Calculated properties

With r2SCAN with HSE06 band edges, we obtain for La vacancy in LaS2 in Pnma (remark: further charges may be stable) a number of unpaired electrons in the -2 charge state of 1 and a number of unpaired electrons in the -3 charge state of 0.00.

Calculations on the (0001) rhombohedral Mg4PdPt2Ag surface in #166 (a half layer of Ag termination above Mg) with r²SCAN yield a mean in-plane tensile surface stress of 1.9 N/m.

With HSE, we obtain for Hf-site In adjacent to Hf-site Y in monoclinic HfO2 in #14 a binding energy (EF = Ev + Eg/2, positive means attraction) of -0.16 eV and a binding energy (n-type limit, EF = Ec, positive means attraction) of -0.16 eV.

With r²SCAN, we obtain for the (0001) surface of Mg4Nb2O9 in P-3c1 (ending in Mg over 3 O) a mean in-plane tensile surface stress of -3.1 N/m.